Computed values

Q: What does r2SCAN shifted to the HSE06 gap give for tetragonal Li2AcAlO4 [I-42m]?
A: The direct absorption onset at α = 1 μm⁻¹ is 6.03 eV, the calculated absorption threshold measured from the band-gap energy is 0.15 eV, the direct absorption onset at α = 10 μm⁻¹ is 6.92 eV, the direct absorption coefficient at 589 nm is 0.00 per μm and the ideal solar conversion efficiency of a 0.5 micron thick PV cell without phonon-assisted absorption is 0.0 %.

Task: estimate the r2SCAN+U result for orthorhombic Ba2Sr6MnTi7O22 [Cmm2].
Answer: energy above the hull (EAH) 64 meV/atom and ρ_calc 5.23 g/cc

Task: estimate the r2SCAN+rVV10 result for monoclinic LiAg2Bi3Se6 [C2/m].
Answer: average Li Bader charge 0.90 e, average Ag Bader charge 0.40 e, average Bi Bader charge 1.13 e and average Se Bader charge -0.85 e

Task: estimate the r2SCAN+rVV10 result for La4Au3Sb8 [P-4m2].
Answer: R(450 nm) 50 %, R(550 nm) 50 %, R(633 nm) 47 % and R(650 nm) 46 %

Task: estimate the r2SCAN+rVV10 result for monoclinic TlCa2BiCl8 [P2/m].
Answer: me* along [10−1] 0.39 m_e and me* along [101] 4.8 m_e

Task: estimate the r²SCAN result for Zr2Ti2GeSi [P4mm].
Answer: imaginary part of the interband dielectric function at 0.5 eV 31, imaginary part of the interband dielectric function at 0.75 eV 24, imaginary part of the interband dielectric function at 1 eV 27, imaginary part of the interband dielectric function at 1.25 eV 28, imaginary part of the interband dielectric function at 1.5 eV 27 and imaginary part of the interband dielectric function at 2 eV 19

Task: estimate the r²SCAN result for tetragonal SrRhAlSi2 [I-4m2].
Answer: σ_abs/V for a small spherical nanoparticle in water at λ = 400–700 nm 15 μm²/μm³ and σ_abs/V for a small spherical nanoparticle in water at λ = 700–1350 nm 6.7 μm²/μm³

Task: estimate the r²SCAN result for monoclinic La7Y5Nb4O28 [Pm].
Answer: average La Bader charge 2.15 e, average Y Bader charge 2.25 e, average Nb Bader charge 2.89 e and average O Bader charge -1.35 e